At the DFT-PBEsol level, MgAg2SiS4 in P-42m shows a volume of 21 Å³ per atom.
At the MS-PBEl level, CaPbSe2 in Cmmm, orthorhombic shows a volume of 29 Å³ per atom.